Computed values

LDA gives the (010) surface of In2SbAs in Cm (d_slab = 6.7 Å) an EA of 4.6 eV.

PBE predicts that the (001) surface of scandium orthoaluminate (ScAlO3) in C2/m (d_slab = 17.3 Å) has an EA of 3.0 eV.

PBE+D3(BJ) gives an isolated sheet of SnSSe in P2/m (5-layer slab) an EA of 5.3 eV.

HSE06@PBE predicts that the (11-20) surface of LiGaS2 in R3m (7.2 Å film) has an EA of 3.1 eV.